{"compound": "Si(111) terminated with one F per outermost Si atom", "system": "etch step ClF(g) → Cl (on the site's own Si) + F (on the site's own Si), with the surface's Si-Si (the named bond) and Si-F parted, and Si-F formed (the first reaction of ClF near the Si-Si back bond of (*Si)3SiF), 1.15 nm² cell", "method": "transition-state theory on rev-vdW-DF2//r2SCAN+rVV10", "remark": "r2SCAN+rVV10 missed its lab check on barriers; another bond may react more easily", "lg(r/s⁻¹) per free surface site at 25 °C, starting from the gas at a pressure of 1 Torr": -1.6, "lg(r/s⁻¹) per free surface site at 250 °C, starting from the gas at a pressure of 1 Torr": 0.4, "lg(r/s⁻¹) per free surface site at 600 °C, starting from the gas at a pressure of 1 Torr": 1.6, "lg(k/s⁻¹) at 25 °C, reactant already adsorbed": 7.3}
{"compound": "α-cristobalite SiO2(101) with 4.9 NH2 per 100 Å²", "system": "etch step (*O)Si(OH)3 + H2O(g) → *OH + Si(OH)4(g) (H2O breaking the last Si-O back bond; once the site has reacted with 2 H2O), 1.63 nm² cell", "method": "transition-state theory on HSE06-D3(BJ)//r2SCAN+rVV10 with a ωB97M-V cluster correction", "remark": "r2SCAN+rVV10 missed its lab check on barriers; a lower path may exist; the surface is metastable, as it has a lower form", "log10 of the rate of passage through the TS in s⁻¹ per free site from the gas-phase reactant at 1 Torr and 25 °C": -18.8, "log10 of the rate of passage through the TS in s⁻¹ per free site from the gas-phase reactant at 1 Torr and 250 °C": -10.4, "log10 of the rate of passage through the TS in s⁻¹ per free site from the gas-phase reactant at 1 Torr and 600 °C": -5.8, "log10 of the rate constant in s⁻¹ for passage from the adsorbed state through the TS at 25 °C": -16.6, "log10 of the rate constant in s⁻¹ for passage from the adsorbed state through the TS at 250 °C": -4.2, "log10 of the rate constant in s⁻¹ for passage from the adsorbed state through the TS at 600 °C": 2.4}
{"compound": "Si0.5Ge0.5(100) surface with every dimer capped by OH at Si and H at Ge, on alternating sides of the row", "system": "reaction O-H* + TiCl4 → O-TiCl3* + HCl (first ligand exchange), 1.22 nm² cell", "method": "transition-state theory on HSE06-D3(BJ)//r2SCAN+rVV10 with a ωB97M-V cluster correction", "remark": "r2SCAN+rVV10 missed its lab check on barriers; one random arrangement of the alloy", "log rate (base 10, s⁻¹ per free site) with the gas at 1 Torr as the initial state, at 300 °C": 4.5, "log rate (base 10, s⁻¹ per free site) with the gas at 1 Torr as the initial state, at 400 °C": 4.0, "common logarithm of the rate constant in s⁻¹ for the adsorbed reactant to cross the barrier at 100 °C": 5.4, "common logarithm of the rate constant in s⁻¹ for the adsorbed reactant to cross the barrier at 200 °C": 7.0, "common logarithm of the rate constant in s⁻¹ for the adsorbed reactant to cross the barrier at 300 °C": 8.1, "common logarithm of the rate constant in s⁻¹ for the adsorbed reactant to cross the barrier at 400 °C": 8.8}